Calculations on Fe₃Ir₂PdNi₆ (Pmm2) ((001)-plane biaxial strain: -1.2%) with HSE06 yield a total magnetic moment per atom of 1.39 μB/atom. With WC, we obtain for WIr₂Co (Ama2) a total magnetic moment per atom of 0.10 μB/atom. Calculations on Fe₂Co₃Ga (P3̄m1) ((0001)-plane biaxial strain: +3%) with PBEsol yield a total magnetic moment per atom of 1.62 μB/atom. With LDA, we obtain for Eu2CN2Cl2 (C2/m) a total magnetic moment per atom of 2.00 μB/atom. With SCAN+rVV10, we obtain for Ca₄CuO₅ (I4/m) a total magnetic moment per atom of 0.10 μB/atom. With vdW-DF2, we obtain for CrPt₂Al₄ (R3̄m) a total magnetic moment per atom of 0.00 μB/atom. Calculations on ordered CoNiGe₀.₅Si₀.₅ (P4mm) (in the Pt₂Ni₂GeSi lattice) with PBEsol+SOC yield a total magnetic moment per atom of 0.24 μB/atom. Calculations on Cu₂MnSiSSe₃ (Cm) with r2SCAN yield a total magnetic moment per atom of 0.62 μB/atom. Calculations on TaMnIr₂ (Pmmm) with LDA (remark: not the ground state) yield a total magnetic moment per atom of 0.00 μB/atom. With PBEsol, we obtain for Ca₂CoTeO₆ (P2₁/c) (ferromagnetically ordered) a total magnetic moment per atom of 0.30 μB/atom. With PBEsol, we obtain for Co₃AgCu₄ (Pmm2) a total magnetic moment per atom of 0.56 μB/atom. Calculations on Cr₃Co (Pm3̄n) with r2SCAN yield a total magnetic moment per atom of 0.65 μB/atom.